Computed values

(11-20)-oriented NbHf₃C₂Si₂ surface (space group P3m1), slab thickness = 8.0 Å by optB88-vdW (remark: doubtful: it includes the strain energy of another functional's geometry) → surface energy 2.43 J/m2